compound; system; method; remark; result
dissociation of adsorbed CH3C(CH)OH into adsorbed CH3C(C)OH and H on Ir(111); -; rev-vdW-DF2; this method missed its lab check; forward activation barrier from the adsorbed reactant 0.10 eV
reaction Ta(N(CH3)2)5(NH)* → Ta(N(CH3)2)4(NH)* + N(CH3)2* on N-terminated ε-TaN(10-11); -; RPBE//rev-vdW-DF2; -; forward activation barrier from the adsorbed reactant 0.67 eV
reaction Ru(Me-amd)(CO)2* → Ru(Me-amd)(CO)* + CO* on Ru(10-11); Me-amd: N,N'-dimethylacetamidinate; RPBE//rev-vdW-DF2; -; forward activation barrier from the adsorbed reactant 0.19 eV
the reaction Mo(NH2)Cl5* → Mo(NH2)Cl4* + Cl* on Mo/N-terminated β-Mo2N(001); -; RPBE//rev-vdW-DF2; -; forward activation barrier from the adsorbed reactant 0.17 eV
CHCHCHCHCH* → CHCHCH* + C2H2* on Si-terminated CoSi2(111); -; RPBE//rev-vdW-DF2; -; forward activation barrier from the adsorbed reactant 0.91 eV
reaction Ti(CH3NCH2)(N(CH3)2)* → Ti(N(CH3)2)* + CH3NCH2* on Si-terminated C49-TiSi2(021) (axes a < c < b); -; RPBE//rev-vdW-DF2; -; forward activation barrier from the adsorbed reactant 0.89 eV
I atom transfer from adsorbed SiF2I2 to the Si-terminated NbSi2(10-12) surface, leaving SiF2I*; -; rev-vdW-DF2; "this method missed its lab check; the saddle is mainly another motion than the bond's breaking"; "forward activation barrier from the adsorbed reactant 0.14 eV; TS energy vs. gas-phase reactant -0.41 eV"
reaction MoH2(EtCp)* → MoH2* + (EtCp)* on Mo(110); -; RPBE//rev-vdW-DF2; "a much lower path may exist; DFT didn't follow the whole path"; forward activation barrier from the adsorbed reactant 2.20 eV
loss of one H atom from adsorbed N(CH3)2 to the Ni/Si-terminated NiSi(111) surface, leaving CH3NCH2* and H*; -; RPBE//rev-vdW-DF2; -; forward activation barrier from the adsorbed reactant 1.03 eV
the reaction AlH(Me-amd)* → AlH* + Me-amd* on Ni(111); Me-amd: N,N'-dimethylacetamidinate; RPBE//rev-vdW-DF2; -; forward activation barrier from the adsorbed reactant 0.11 eV
the reaction AlH2I* → AlH2* + I* on Cu(111); -; r²SCAN+rVV10//rev-vdW-DF2; the same calculation in rev-vdW-DF2 missed its lab check; "forward activation barrier from the adsorbed reactant 0.03 eV; TS energy vs. gas-phase reactant -2.44 eV"
loss of one F atom from adsorbed Al(C2H5)2F to the Al/Ir-terminated IrAl(110) surface, leaving Al(C2H5)2* and F*; -; optB88-vdW//rev-vdW-DF2; the same calculation in rev-vdW-DF2 missed its lab check; "forward activation barrier from the adsorbed reactant 0.96 eV; TS energy vs. gas-phase reactant -1.29 eV"
the reaction CHNH2* → NH2* + CH* on Rh(111); -; RPBE//rev-vdW-DF2; -; forward activation barrier from the adsorbed reactant 1.03 eV
reaction Al(CH3)3* → Al(CH3)2* + CH3* on Al-terminated θ-CuAl2(001) precovered with 15.7 Al per nm²; A = 1.46 nm²; rev-vdW-DF2; "this method missed its lab check on clean surfaces' barriers; the surface itself rearranges; an adsorbed state may be short-lived"; forward activation barrier from the adsorbed reactant 0.02 eV
elementary step AlH2(CH3)* → AlH2* + CH3* on Al-terminated γ-phase TiAl(110); -; r²SCAN+rVV10//rev-vdW-DF2; "the same calculation in rev-vdW-DF2 missed its lab check; the slab's lower magnetic state isn't used"; "forward activation barrier from the adsorbed reactant 1.00 eV; TS energy vs. gas-phase reactant -1.28 eV"
H atom transfer from adsorbed CHNH2 to the Al-terminated Al3Ti(110) surface, leaving CHNH*; -; optB88-vdW//rev-vdW-DF2; the same calculation in rev-vdW-DF2 missed its lab check; forward activation barrier from the adsorbed reactant 0.92 eV